First-principles data

silanol-terminated alpha-quartz SiO2(0001) (9.7 OH nm⁻², all geminal), ordered monolayer of the aminosilane C10H16F9NSi (O-H* + R-SiMe2(NMe2) → O-SiMe2R* + HNMe2, R = 1H,1H,2H,2H-perfluorohexyl), 3.25 × 10¹⁴ molecules/cm², 2 per cell | rev-vdW-DF2 | number of gauche defects in the tails 0 per cell | average number of bonds between adsorbate and surface, N_b 1 per molecule | average Si(molecule)–O(surface) bond distance 1.69 Å